{"compound": "CaAg3Ga2", "space_group": "Cmmm", "system": "-1% equibiaxial strain in (001)", "method": "DFT-r2SCAN", "lowest zone-center optical phonon frequency (negative if imaginary) [cm⁻¹]": 52.50}
{"compound": "Cu2In3", "space_group": "P-3m1", "system": "using the Ni2In3 cell parameters", "method": "DFT-r2SCAN", "lowest zone-center optical phonon frequency (negative if imaginary) [cm⁻¹]": 86.54}
{"compound": "Pt7Zn", "space_group": "Fm-3m", "method": "DFT-r2SCAN", "lowest zone-center optical phonon frequency (negative if imaginary) [cm⁻¹]": 73.04, "electron-phonon coupling parameter": 0.481, "mean free path of electrons at 300 K [nm]": 6.110}
{"compound": "Mg4SnSe2Te3", "space_group": "R3m", "system": "+2% equibiaxial strain in (0001)", "method": "DFT-r2SCAN", "lowest zone-center optical phonon frequency (negative if imaginary) [cm⁻¹]": 43.72}
{"compound": "Zr3S5Te", "space_group": "P3m1", "system": "+3% strain along [11-20], no Poisson relaxation", "method": "rVV10", "lowest zone-center optical phonon frequency (negative if imaginary) [cm⁻¹]": 19.95}
{"compound": "HfTe", "space_group": "I41md", "system": "strained +6.75% in shear between [110] and [001]", "method": "DFT-PBEsol", "lowest zone-center optical phonon frequency (negative if imaginary) [cm⁻¹]": 95.14}
{"compound": "Li2OsCl6", "space_group": "R-3", "method": "rVV10", "lowest zone-center optical phonon frequency (negative if imaginary) [cm⁻¹]": 89.98}
{"compound": "MgCoGe", "space_group": "P4/nmm", "system": "-0.75% biaxial strain in the (001) plane", "method": "DFT-PBEsol", "lowest zone-center optical phonon frequency (negative if imaginary) [cm⁻¹]": 142.7}
{"compound": "Al3NP2", "space_group": "Imm2", "method": "DFT-PBEsol", "lowest zone-center optical phonon frequency (negative if imaginary) [cm⁻¹]": 136.6, "average lattice thermal conductivity at 300 K [W/(m·K)]": 43.05, "isotropic average of the lattice thermal conductivity tensor at 300 K in the absence of isotopic disorder [W/(m·K)]": 43.06}
{"compound": "stannite-type Cu2HgGeS4", "system": "-2.25% strain along [110], no Poisson relaxation", "method": "DFT-r2SCAN", "lowest zone-center optical phonon frequency (negative if imaginary) [cm⁻¹]": 41.04}
{"compound": "RbNiAsF6", "space_group": "P3", "system": "using the RbNiSbF6 cell parameters", "method": "DFT-r2SCAN", "lowest zone-center optical phonon frequency (negative if imaginary) [cm⁻¹]": 61.56}
{"compound": "SrCuSn2Si", "space_group": "I4mm", "system": "on the lattice of SrPtSn2Si", "method": "PET-OMat-S (machine-learned potential)", "lowest zone-center optical phonon frequency (negative if imaginary) [cm⁻¹]": 77.58}